When Mo1 O9 W2 (space group #65) is calculated with PET-OMAD-S (machine-learned potential), the minimum optical phonon frequency ω_min at the Γ point (imaginary modes negative) is -307.0 1/cm.

We ran DFT-LDA on ordered Ba₀.₅Ca₀.₅TiO₃ (space group #121) (in the unit cell of SrCaTi₂O₆) and found that its minimum optical phonon frequency ω_min at the Γ point (imaginary modes negative) is -54.95 1/cm, its relative permittivity εr (electronic contribution, averaged over directions) is 6.496, its zero-frequency electronic refractive index (directional average) is 2.549 and its refractive index difference ne − no is 0.012.

We ran PET-OMat-S (machine-learned potential) on Co1 Mn1 Pd3 Pt3 (space group #115) and found that its minimum optical phonon frequency ω_min at the Γ point (imaginary modes negative) is 80.18 1/cm.

We ran PET-OMAD-S (machine-learned potential) on cubic double perovskite Ba₂YBiO₆ and found that its minimum optical phonon frequency ω_min at the Γ point (imaginary modes negative) is -114.3 1/cm.